## zinc-blende ZnS(110) with H$_2$S at 1:1 to the top-layer Zn, one third of it dissociated into SH and H, etch step *Zn + *SH + HF(g) + NH3(g) → *Zn-F + H2S(g) + NH3(g) (HF turning SH into H2S, with NH3 as the proton's relay), 1.22 nm² surface cell
r2SCAN+rVV10 results
length of the new Zn-F bond in the product: 1.91 Å